formula & system & functional & remark & per-cell infrared absorption intensity for light polarized normal to the surface [km/mol] \\
\hline
(101) facet of SiO2 (α-cristobalite) terminated by NH2 at an areal density of 4.9 nm⁻² & band of the scissor of NH2 bonded to Si (the higher in wavenumber of 2 such; 4 modes per cell), simulation cell of 1.6 nm² & DFT-PBEsol & not checked against measurements; one of several forms of this termination & 98 \\